Simulation summary

one-shot HSE06 on r2SCAN+rVV10 orbitals and geometries gives a vacuum-separated ZrO2 (001) slab containing 6 cation layers and constructed from the monoclinic structure (space group P21/c) (2×1 cell, bare, doped with 2 In for Zr and 1 O vacancy per 54 Å² cell, dopants in the second cation layer) (remark: the same calculation in r2SCAN+rVV10 missed its lab check; the doped film is only metastable with the dopants in the middle) an E_seg(In) vs. slab center, negative means segregation is favored of -0.390 eV per In. r2SCAN+rVV10 predicts that a free-standing (110) film of 6 cation layers cut from rutile (P42/mnm) SnO2 (2×1 cell, bare, doped with 2 In for Sn and 1 O vacancy per 43 Å² cell, dopants in the second cation layer) (remark: this method missed its lab check) has an E_seg(In) vs. slab center, negative means segregation is favored of -0.095 eV per In.